First-principles data

Q: What does r2SCAN+rVV10 give for K₂NaAgAl₄S₈(001) [P2₁/c]?
A: The VBM depth below vacuum is 5.2 eV.